Computed values

Crystal & Space group & Method & Mean atomic volume [Å³ per atom] \\
\hline
Zr$_2$SrSnO$_6$ & Amm2 & GGA-PBEsol & 14.3 \\